Calculated properties

With one-shot HSE06 on r²SCAN+rVV10 orbitals and geometries, we obtain for a slab model of the monoclinic Hf<sub>0.5</sub>Zr<sub>0.5</sub>O<sub>2</sub> (110) surface (P21/c, free-standing, 8 cation layers) (interleaved Hf and Zr planes, top and bottom surfaces each with 3 HCl adsorbed per 38 Å² cell) (remark: not checked against measurements; sensitive to the arrangement of H) a change in ionization potential relative to the bare film (from the bulk VBM, averaged over both surfaces) of 2.70 eV.

Calculations on an unsupported 8-cation-layer ZrO<sub>2</sub> (112) slab cleaved from the tetragonal P42/nmc phase (top and bottom surfaces each with 4 H<sub>2</sub>O added per 37 Å², Miller indices of the 3.6 × 3.6 × 5.2 Å cell) with r²SCAN+rVV10 (remark: not checked against measurements; the bare film is only metastable; it may have no barrier to the lower form; sensitive to the arrangement of H; only metastable) yield a change in ionization potential relative to the bare film (from the bulk VBM, averaged over both surfaces) of -0.73 eV.